Cu₂As [No. 129] was studied in PBEsol (remark: not checked against measurements), where its ballistic conductance per area (across the (001) plane) equals 0.650 ×10¹⁵ S/m², its ballistic conductance per area (across the (100) plane) equals 0.786 ×10¹⁵ S/m², its ballistic conductance per area (across the (110) plane) equals 0.782 ×10¹⁵ S/m², its ballistic conductance per area (across the (101) plane) equals 0.740 ×10¹⁵ S/m², its ballistic conductance per area (across the (111) plane) equals 0.761 ×10¹⁵ S/m² and its ballistic conductance per area (mean over all planes) equals 0.744 ×10¹⁵ S/m².